At the ωB97X-D3(BJ) level, the reactant complex of the gas-phase oxidative addition RuCl2(CO)2 + N2H4 → Ru(NH2)2Cl2(CO)2 (singlet) shows a N-N distance (bond that the reaction breaks) of 1.43 Å, a N-N Mayer bond order (bond that the reaction breaks) of 1.06, a Ru-N distance (shorter bond that the reaction forms) of 2.14 Å, a Ru-N Mayer bond order (shorter bond that the reaction forms) of 0.43, a Ru-N distance (longer bond that the reaction forms) of 3.03 Å and a Ru-N Mayer bond order (longer bond that the reaction forms) of 0.03. At the ωB97X-D3(BJ) level, the oxidative addition reaction IrCl3 + N2H4 → Ir(NH2)2Cl3 in the gas phase shows a N-N distance (broken bond, in the product) of 3.13 Å, a N-N Mayer bond order (broken bond, in the product) of 0.16, a Ir-N distance (shorter new bond in the product) of 1.81 Å, a Ir-N Mayer bond order (shorter new bond in the product) of 1.33, a Ir-N distance (longer new bond in the product) of 1.82 Å and a Ir-N Mayer bond order (longer new bond in the product) of 1.33.